LDA predicts that Cd2STe (P-4m2, tetragonal) has a harmonic average of the effective mass of holes over crystal directions of 0.126 mₑ. PBE gives Ta2ScLaO8 (P2, monoclinic) (in the unit cell of LaYTa2O8) (remark: doubtful) a harmonic average of the effective mass of holes over crystal directions of 3.362 mₑ.